Computed values

Task: estimate the GGA-PBE result for Ce2CoAgIn (space group Pmc21, #26) (-2% biaxial strain parallel to (100)).
Answer: density of states within about 0.2 eV of the Fermi energy 1.823 states/eV per atom, E_strained − E_unstrained 4.961 meV per atom and direction-averaged in-plane stress σip (positive for tension) -1.663 GPa